DFT results

With HISS, we obtain for InRhPu (P-62m) (remark: not the ground state) a computed band gap E_g of 0.00 eV. Calculations on indium sesquioxide (Cmc2_1) with hybrid DFT (HSE06) yield a computed band gap E_g of 2.71 eV. In the lab, In2O3 (cubic, Ia-3) shows a band gap of 2.8 eV. Calculations on Ga2SeS (R3m) (+1% biaxial strain in the (0001) plane) with rev-vdW-DF2 yield a computed band gap E_g of 0.81 eV. With HSE06+D3(BJ), we obtain for C2F6Se (P2_1/m) (under 3 GPa) a computed band gap E_g of 4.27 eV.